gaseous PCl2(NEtMe)⁺ (doublet, cation of: dichloro(ethylmethylamino)phosphine) was studied in ωB97X-D3(BJ) (remark: the ion is at best metastable), where its r(P-Cl) (center to ligand) equals 1.973 Å, its P-N internuclear distance equals 1.642 Å, its Cl–P–Cl angle equals 108 ° and its Cl-P-N bond angle equals 108 °. gaseous PCl2(NCO) (name: dichloro(isocyanato)phosphine) was studied in ωB97X-D3(BJ), where its r(P-Cl) (center to ligand) equals 2.041 Å, its P-N internuclear distance equals 1.687 Å, its Cl–P–Cl angle equals 100 ° and its Cl-P-N bond angle equals 99 °. Within ωB97X-D3(BJ), gaseous PClBr2⁺ (doublet, cation of: dibromochlorophosphine) is found to have a P-Cl internuclear distance of 1.948 Å, a r(P-Br) (center to ligand) of 2.108 Å, a Br–P–Br angle of 112 ° and a Br-P-Cl bond angle of 111 °. Within ωB97X-D3(BJ), gaseous PCl4⁺ (singlet, cation of: phosphorus tetrachloride) is found to have a r(P-Cl) (center to ligand) of 1.938 Å and a Cl–P–Cl angle of 109 °.